Calculated properties

r2SCAN run on Cu3Ca3Ge [#12] finished: worst-axis resistivity scaling figure of merit ρ_0 × λ = 59.5 ×10⁻¹⁶ Ω m²
r2SCAN run on WTi [#51] finished: worst-axis resistivity scaling figure of merit ρ_0 × λ = 52.8 ×10⁻¹⁶ Ω m²
r2SCAN run on Pd3HfSc [#12] finished: worst-axis resistivity scaling figure of merit ρ_0 × λ = 24.3 ×10⁻¹⁶ Ω m²
r2SCAN run on Ga2InPd7 [#139] finished: worst-axis resistivity scaling figure of merit ρ_0 × λ = 20.0 ×10⁻¹⁶ Ω m²